DFT results

AgRb₃Cl₄ in Pm3̄m; LDA; mean electron effective mass 0.36 m_e
gamma-CuI; r²SCAN; mean electron effective mass 0.18 m_e; vs lab value: electron mass = 0.3 m_e (from emission band temperature shift, exciton-electron collision emission)
Al₂InSb₃ in P3m1; LAK; mean electron effective mass 0.07 m_e
ordered Sc₀.₅In₀.₅N in P3m1; rev-vdW-DF2; mean electron effective mass 0.20 m_e
AlB₂N₃ in I4̄m2, +1% biaxial strain in the (100) plane; GLLB-SC; mean electron effective mass 0.46 m_e
Mg3Sb2 in P-3m1, -1.5% biaxial strain in the (0001) plane; GGA-PBEsol (remark: doubtful: the gap is so narrow that the bands may be inverted); mean electron effective mass 0.28 m_e
TiSi3C4 in P-4m2, +1% biaxial strain in the (001) plane; GGA-PBE; mean electron effective mass 0.39 m_e
ordered Mg₀.₅Zn₀.₅O in I4₁/amd; GGA-PBEsol; mean electron effective mass 0.27 m_e
ZnO, +0.75% biaxial strain in the (0001) plane; PW91; mean electron effective mass 0.15 m_e; vs lab value: unstrained ZnO (P63mc): electron mass = 0.27 m_e (mean value)
NaSbF₆ in Fm3̄m; LDA; mean electron effective mass 0.83 m_e
ordered Ga₀.₂₅Al₀.₇₅N in P3m1; GGA-PBEsol; mean electron effective mass 0.27 m_e
rock salt CsF in Fm3̄m, at 4 GPa; LDA; mean electron effective mass 0.83 m_e